First-principles data

Crystal & System & Functional & Remark & Result \\
\hline
reaction Mo((CH3)3CN)2* → Mo(CH3C(CH2)(CH3)N)((CH3)3CN)* + H* on Mo(110) & - & RPBE//rev-vdW-DF2 & a ligand is bound by another atom than usual & activation energy from the adsorbed reactant 0.79 eV \\
reaction AlH(acac)* → Al(acac)* + H* on Ru(0001) & acac: acetylacetonate & optB88-vdW//rev-vdW-DF2 & the same calculation in rev-vdW-DF2 missed its lab check & activation energy from the adsorbed reactant 0.10 eV \\
elementary step SiCl4* + * → SiCl3* + Cl* on NiSi2(111) with Si termination & - & RPBE//rev-vdW-DF2 & the reactant is unbound in this method, so this means little & activation energy from the adsorbed reactant 1.05 eV \\
H2* → 2 H* on Rh(111) & - & r2SCAN+rVV10//rev-vdW-DF2 & the same calculation in rev-vdW-DF2 missed its lab check; it probably has a faster way to split; the slab's lower magnetic state isn't used & activation energy from the adsorbed reactant 0.01 eV; energy of the activated complex relative to the reactant in the gas phase -0.64 eV \\